nickel monoaluminide, (110) film, about 14 Å thick, with iron in place of the outermost aluminum | DFT (PBE) | density of states within about 0.2 eV of the Fermi energy: 0.655 states/eV per atom | near-E_F spin polarization: -35.47 % | highest spin moment of any atom: 3.007 μB